Calculated properties

## Sn2V (No. 140), (1 0 1) face, 10.3 Å thick film
MS1 results
work function: 4.26 eV

## Co2NiSi3, (11-20) film, about 8 Å thick ({110} on the underlying cubic axes), with Mn for the outermost Co
DFT (PBEsol) results
density of states within about 0.2 eV of the Fermi level: 0.642 states/eV per atom

## TaNbMnB4 (Imm2), (010) surface, 6.4 Å film
hybrid DFT (HSE06) results
density of states within about 0.2 eV of the Fermi level: 0.254 states/eV per atom
spin polarisation near the Fermi level: 26.55 %
largest spin moment on one atom: 3.802 μB

## CuLuO3 (No. 62)
r2SCAN+D3(BJ)-ATM results
calculated band gap: 0.42 eV